r2SCAN+D3(BJ)-ATM+SOC gives a selenium substitutional on nitrogen in Ti₂CN [R3̄m] (Se doping level: 25%) a density of states within about 0.4 eV of the Fermi level of 0.348 states/eV per atom.
PBEsol gives a ruthenium substitutional on cobalt (site 2 of 3) in Cu₂Co₃ [P3̄m1] (Ru doping level: 5.56%) a density of states within about 0.4 eV of the Fermi level of 0.834 states/eV per atom, a spin polarisation near the Fermi level of -29.10 %, a net spin moment of the cell of 25.33 μB and a largest spin moment on one atom of 1.614 μB.